Computed values

According to rev-vdW-DF2, Si(CH₃)₃ adsorbed on θ-CuAl₂(101) (Al/Cu-terminated) has a smallest bond length between Si of the adsorbate and Cu of the surface of 2.48 Å, a smallest bond length between Si of the adsorbate and Al of the surface of 2.79 Å and a longest C-Si bond length in the adsorbate of 1.91 Å.